We ran r2SCAN on a Ga atom (bonded to 4 O at 1.82 to 1.89 Å) (the lower in coupling of 2 such) in a-InGaZnO4 at a low density of 5.24 g/cm³ (defect-free, quenched sample 4) (remark: such values missed their lab check; a learned potential made the glass) and found that its ⁷¹Ga C_Q is 12.5 MHz and its η (EFG) is 0.57. When a Ga atom (neighbours O at 1.85, 1.86 and 1.92 Å; H at 1.57 Å; nearest metal In at 3.15 Å; 1.57 Å from the defect) at an O vacancy holding one H (charge +1; as H on metal; the missing O was bonded to 2 In and 1 Ga; nearest metals Ga at 1.8 Å, In at 2.6 Å, In at 2.6 Å, Ga at 2.9 Å and In at 3.6 Å) in amorphous In-Ga mixed oxide with a molar In-to-Ga ratio of 3:1 is calculated with LAK on r2SCAN geometries (remark: such values missed their lab check; a learned potential made the glass), the ⁷¹Ga C_Q is -19.4 MHz and the η (EFG) is 0.84. We ran r2SCAN on a Ga atom (bonded to 4 O; 3.59 Å from the defect) at an O vacancy holding one H (charge +1; as H on metal; the missing O was bonded to 2 In and 2 Zn; nearest metals Zn at 1.9 Å, In at 2.1 Å, In at 2.5 Å, Zn at 3.0 Å and Ga at 3.4 Å) in a-In–Ga–Zn–O with cation ratio In:Ga:Zn = 1:1:2 (remark: such values missed their lab check; a learned potential made the glass) and found that its ⁷¹Ga C_Q is -10.5 MHz and its η (EFG) is 0.34. When a Ga atom (neighbours O at 1.89, 1.90, 1.98 and 2.08 Å; H at 1.83 Å; nearest metal Zn at 2.87 Å; 1.76 Å from the defect) at an O vacancy holding one H (charge -1; as H on metal; the missing O was bonded to 2 In and 1 Ga; nearest metals Ga at 1.8 Å, In at 1.8 Å, In at 2.0 Å, Ga at 3.2 Å and Ga at 3.2 Å) in a-In–Ga–Zn–O with cation ratio In:Ga:Zn = 1:3:2 is calculated with r2SCAN (remark: such values missed their lab check; a learned potential made the glass; it may ionize in a larger cell; metals trap two of the electrons, and in HSE06 such forms are almost never as stable as charge +1), the ⁷¹Ga C_Q is -12.5 MHz and the η (EFG) is 0.71. We ran LAK on r2SCAN geometries on a Ga atom (neighbours O at 1.79, 1.82 and 1.87 Å; H at 1.77 Å; nearest metal In at 3.18 Å; 1.77 Å from the defect) at an O vacancy holding two H (charge +2; as one H on metal and a hydroxyl; the missing O was bonded to 2 Ga and 1 Zn; nearest metals Ga at 1.8 Å, Zn at 1.9 Å, Ga at 2.0 Å, Ga at 3.2 Å and Ga at 3.4 Å) in a-In–Ga–Zn–O with cation ratio In:Ga:Zn = 1:1:4 (remark: such values missed their lab check; a learned potential made the glass) and found that its ⁷¹Ga C_Q is 22.7 MHz and its η (EFG) is 0.68. When a Ga atom (bonded to 4 O; 3.65 Å from the defect) at an O vacancy (charge +2; the missing O was bonded to 1 In, 2 Ga and 1 Zn; nearest metals Ga at 2.4 Å, Zn at 2.5 Å, In at 2.5 Å, Ga at 2.8 Å and Ga at 3.6 Å) in a-In–Ga–Zn–O with cation ratio In:Ga:Zn = 1:2:1 is calculated with LAK on r2SCAN geometries (remark: such values missed their lab check; a learned potential made the glass), the ⁷¹Ga C_Q is 20.1 MHz. We ran LAK on r2SCAN geometries on a Ga atom (bonded to 5 O; to 4 O without the defect; 3.37 Å from the defect) at an O vacancy (charge +2; the missing O was bonded to 3 Ga; nearest metals Ga at 2.1 Å, Ga at 2.1 Å, Ga at 2.3 Å, Ga at 2.7 Å and Ga at 3.1 Å) in am-Ga2O3 (remark: such values missed their lab check; a learned potential made the glass) and found that its ⁷¹Ga C_Q is 21.7 MHz. We ran r2SCAN on a Ga atom (bonded to 4 O; 3.30 Å from the defect) at interstitial H (charge -1; as a hydroxyl; nearest metals Ga at 2.3 Å, Zn at 2.5 Å, Zn at 2.8 Å, Zn at 2.9 Å and Zn at 3.0 Å) in amorphous Ga-Zn mixed oxide with a molar Ga-to-Zn ratio of 1:1 (remark: such values missed their lab check; a learned potential made the glass; metals trap two of the electrons, and in HSE06 such forms are almost never as stable as charge +1; includes a lasting rearrangement of the glass) and found that its ⁷¹Ga C_Q is -16.8 MHz and its η (EFG) is 0.36.